We ran transition-state theory on r2SCAN+rVV10 on an isolated Zr adatom on the bare AlN(101̄0) surface (remark: this method missed its lab check on barriers; the program warned about an electronic state; assumes that the spin changes freely along the path) and found that its surface-diffusion hop rate per path, lowest-barrier direction, 25 °C is 0.0017 s⁻¹, its surface-diffusion hop rate per path, lowest-barrier direction, 100 °C is 2.4 s⁻¹, its surface-diffusion hop rate per path, lowest-barrier direction, 250 °C is 9400 s⁻¹ and its surface-diffusion hop rate per path, lowest-barrier direction, 400 °C is 930000 s⁻¹. We ran transition-state theory on PBEsol on an isolated Zn adatom on the bare MgO(100) surface (remark: the same calculation in r2SCAN+rVV10 missed its lab check on barriers; the prefactor is assumed, and may be tenfold off; only a scale, as the barrier is under 3 kT) and found that its surface-diffusion hop rate per path, lowest-barrier direction, 25 °C is 1.6e+12 s⁻¹, its surface-diffusion hop rate per path, lowest-barrier direction, 100 °C is 2.6e+12 s⁻¹, its surface-diffusion hop rate per path, lowest-barrier direction, 250 °C is 5e+12 s⁻¹ and its surface-diffusion hop rate per path, lowest-barrier direction, 400 °C is 7.7e+12 s⁻¹. When one Pb adatom on H/Si(100)-(2×1) with H–Si–Si–H dimers is calculated with transition-state theory on HSE06//r2SCAN+rVV10 (remark: the same calculation in r2SCAN+rVV10 missed its lab check on barriers; assumes that the spin changes freely along the path; the prefactor is assumed, and may be tenfold off), the surface-diffusion hop rate per path, lowest-barrier direction, 25 °C is 3.6e-13 s⁻¹, the surface-diffusion hop rate per path, lowest-barrier direction, 100 °C is 5.3e-08 s⁻¹, the surface-diffusion hop rate per path, lowest-barrier direction, 250 °C is 0.045 s⁻¹ and the surface-diffusion hop rate per path, lowest-barrier direction, 400 °C is 93 s⁻¹. When a Pd monomer on Mo(211) is calculated with transition-state theory on PBEsol with r2SCAN+rVV10's prefactor (remark: the same calculation in r2SCAN+rVV10 missed its lab check on barriers), the surface-diffusion hop rate per path, lowest-barrier direction, 25 °C is 1.7e+07 s⁻¹, the surface-diffusion hop rate per path, lowest-barrier direction, 100 °C is 1.7e+08 s⁻¹, the surface-diffusion hop rate per path, lowest-barrier direction, 250 °C is 2.3e+09 s⁻¹ and the surface-diffusion hop rate per path, lowest-barrier direction, 400 °C is 9.6e+09 s⁻¹. We ran transition-state theory on r2SCAN+rVV10 on the Os adatom on single-layer 1T-HfS₂ (remark: this method missed its lab check on barriers; assumes that the spin changes freely along the path; the prefactor is assumed, and may be tenfold off) and found that its surface-diffusion hop rate per path, lowest-barrier direction, 25 °C is 0.028 s⁻¹, its surface-diffusion hop rate per path, lowest-barrier direction, 100 °C is 27 s⁻¹, its surface-diffusion hop rate per path, lowest-barrier direction, 250 °C is 72000 s⁻¹ and its surface-diffusion hop rate per path, lowest-barrier direction, 400 °C is 6.2e+06 s⁻¹.